r2SCAN meta-GGA predicts that Co at the Σ5 (310)[001] symmetric tilt grain boundary of Rh (fcc) (with 1.09 solute atoms per square nanometre) (remark: this method missed its lab check) has a strongest-binding-site segregation energy, relative to the most stable site in bulk Rh (negative if bound) of -0.13 eV.